| Crystal | Space group | Case | Functional | Remark | Result |
|---|---|---|---|---|---|
| F_O defect in a-Ga-Zn-O (Ga/Zn = 2/1) | - | at an O site with original bond lengths of 1.84 and 1.88 Å (Ga–O) and 1.96 Å (Zn–O) | r²SCAN | a learned potential made the glass; not checked against measurements; one site in one model; one of its charges may have a lower form; includes a lasting rearrangement of the glass | charge-state transition level (−/+) under the CBM -0.67 eV |
| CHOH(ads) → HCO(ads) + H(ads) on Al/Cu-terminated η2-CuAl(001) in the b < c < a axis setting | - | - | rev-vdW-DF2 | - | stretched O-H bond length in the TS geometry (bond breaking) 1.35 angstrom; transition-state imaginary-mode wavenumber with immobile slab atoms, sign dropped 1160 1/cm; net QTAIM charge on the adsorbate in the transition state -1.78 e; zero-point vibrational energy correction to the forward reaction barrier -0.18 eV |
| O vacancy plus H close to the interface between Al<sub>2</sub>SiO<sub>5</sub> and the (0001) face of GaN | - | interface 1 between GaN (Ga face, (0001)) and amorphous Al<sub>2</sub>SiO<sub>5</sub>, 0.8 Å into the Al<sub>2</sub>SiO<sub>5</sub> | r²SCAN | one site in one model; not checked against measurements | H binding energy (positive if bound) relative to interstitial H 2.8 Å into amorphous Al<sub>2</sub>SiO<sub>5</sub>, Fermi level at the CBM of GaN 0.86 eV |
| InP | F-43m | Se on P's site at the P core of the 90° Shockley partial, Burgers vector 1/6⟨112⟩, line along ⟨110⟩, glide plane (111), core structure: glide set, with the double-period reconstruction, one defect per 16.7 Å of line | HSE06 on r²SCAN geometries | the same calculation in r2SCAN missed its lab check in Si; includes the potential of a charged line, which depends on the cell | binding energy to the dislocation (positive = attractive) at a Fermi level 0.55 eV above the VBM -0.15 eV; binding energy to the dislocation (positive = attractive) at a Fermi level 1.35 eV above the VBM 0.97 eV |
| hydroxylated monoclinic ZrO2(-111), with 4.5 bridging OH per nm² | - | ordered monolayer of the silanetriol C18H40O3Si (O-H* + R-Si(OH)3 → O-Si(OH)2R* + H2O, R = octadecyl) | BEEF-vdW on rev-vdW-DF2 geometries | not checked against measurements; the silanes aren't cross-linked; a small difference, which magnifies errors; at one density or more, includes a rearrangement of the surface; at one density or more, protons moved, so the layer isn't quite the equation's product | reaction energy per additional molecule as coverage goes from 2.25 to 4.51 nm⁻² (negative if favourable) -0.6 eV |
| W at the Σ17 [001] (530) STGB in Mo (bcc) | - | substitutional at Mo site, 3.46 solute atoms/nm² | PBEsol + Landauer transport | the same calculation in r2SCAN missed its lab check on pure metals' clean boundaries; the solute hardly binds there; the solute's site lies off the boundary plane; may not be converged | segregation-induced change in GB specific resistance 0 fΩ m²; Sharvin-corrected specific resistance 0.811 fΩ m²; average electron reflection coefficient 50.1 %; area-normalised Landauer conductance, G/A 0.6176 ×10¹⁵ S/m² |
| amorphous 4:2:3 indium-gallium-zinc oxide | - | O atom (neighbours Ga at 1.86 Å (which has 4 O), Zn at 1.99 Å (4 O), In at 2.12 Å (6 O), Zn at 2.13 Å (4 O)), no defects, quench #6, broadening = 1 eV, energy calibrated to expt. ZnO peak | r²SCAN with a full core hole | such values missed their lab check; a learned potential made the glass | E<sub>onset</sub> (O K-edge, σ = 0.25 Mb) 532.63 eV; intensity-weighted mean energy of the O K-edge absorption (528–548 eV) 538.35 eV; photon energy of the 1st of 3 absorption maxima at the oxygen K edge 536.1 eV; absorption peak position E<sub>peak</sub> at the O K edge (peak 2 of 3) 537.8 eV; O K-edge absorption peak energy (3rd of 3 peaks) 543.1 eV |
| Ga<sub>2</sub>O<sub>3</sub> (amorphous) | - | one Kr atom, at one cell's bottleneck, in a ring of 6 Ga and 6 O atoms, centred 1.69 Å from the nearest atom of the undisturbed glass, closest contact Kr to O 2.55 Å, at the transition state | r²SCAN+rVV10 | a learned potential made the glass; bonds of the glass change | rigid-host harmonic ω<sub>max</sub> of the guest 210 1/cm; ω<sub>harm</sub> of the guest (2nd highest mode, fixed host) 160 1/cm |
| amorphous SiO<sub>2</sub> surface with 1.4 free OH/nm² | - | etch step (*O)2SiF2 + HCl(g) → (*O)SiClF2 + *OH (HCl breaking the Si-O back bond; once the site has reacted with 1 HF), at the Si atom initially bonded to two F (1.58, 1.58 Å) and two O (1.59, 1.61 Å), 1.59 Å bond cleaved, 1.45 nm² surface cell | HSE06-D3(BJ)//r²SCAN+rVV10 | r2SCAN+rVV10 missed its lab check on barriers; one patch of a glass that a learned potential made; one site of one small amorphous model; the surface is metastable, as it has a lower form | reaction barrier measured from the adsorbed initial state 1.35 eV; ΔE‡ measured from the separated reactants 0.97 eV; E<sub>a</sub>,rev 0.77 eV; effective activation energy E<sub>a</sub>,eff (greatest rise from any state to any later state) 1.35 eV |
| SiF<sub>2</sub>(CH<sub>3</sub>)<sub>2</sub>(ads) on Pt(111) | - | - | rev-vdW-DF2 | this method missed its lab check on binding energies | harmonic ΔG<sub>ads</sub> at 200 °C, 10 Pa 0.74 eV; harmonic ΔG<sub>ads</sub> at 300 °C, 10 Pa 0.97 eV; harmonic ΔG<sub>ads</sub> at 400 °C, 10 Pa 1.19 eV |
| zero-bias junction of FE Hf<sub>0.5</sub>Zr<sub>0.5</sub>O<sub>2</sub>(001) (Pca2_1) with Ta-terminated TaN(111) on both sides | - | 8 cation monolayers, ordered alloy, rock-salt TaN coherently strained to the film, ideal abrupt single-domain model, polarization with respect to cubic fluorite (Fm-3m), O-deficient top interface with 1/2 O missing per outermost cation, P away from the top interface | PBEsol on r²SCAN+rVV10 geometries | not checked against measurements; an electrode reconstructed; an electrode reconstructed in the reference capacitor; includes any change in the interface's reconstruction | reduction energy of the stoichiometric interface (relative to O<sub>2</sub> at 0 K, uncorrected) 4.88 eV per O removed |
| α-MoB | - | single-crystalline, specularity parameter p = 0, average over crystal orientations | RPBE + a Boltzmann size-effect model | not checked against measurements; its bulk resistivity comes from a calculation that missed its lab check | resistivity at 295 K for a film thickness of 5 nm 25.3 uOhm cm; resistivity at 295 K for a film thickness of 10 nm 20.0 uOhm cm; resistivity at 295 K for a film thickness of 20 nm 17.3 uOhm cm; resistivity at 295 K for a film thickness of 50 nm 15.7 uOhm cm |